First-principles data

| Crystal | Case | Theory | Wiberg bond index of the Y–O bond to the leaving group |
|---|---|---|---|
| the second intermediate in the aqueous cleavage of the Y-O bond of YCl2(H2O)-OY(OH)2(H2O) (a cluster model of Y2O3) by H2O2 (keeping its O-O bond) | 3 further explicit waters, etchant at 1 mol/L, a path on which the metal first binds the new group; at this point: with the bond whole and a new group other than water on the metal | ωB97M-V/SMD//B3LYP-D4 | 0.44 |